Cu4Gd2Ge3Si in #99 was studied in PBE+U, where its lattice parameter along the a axis equals 4.080 Å and its c lattice constant equals 10.25 Å.